First-principles data

formula; space group; system; theory; lattice thermal conductivity (kL) [W m⁻¹ K⁻¹]; κL (isotopically pure) [W m⁻¹ K⁻¹]; polycrystalline lattice thermal conductivity (100 nm grain size) [W m⁻¹ K⁻¹]; phonon thermal diffusivity [mm²/s]; isochoric heat capacity per unit volume [MJ/(m³ K)]; heat-capacity-weighted relative anharmonic linewidth (% of phonon frequency)
OScSe2Y; P4/nmm; evaluated at temperature T = 300 K; DFT (r2SCAN); 6.3; 6.5; 4.9; 3.5; 1.79; 1.6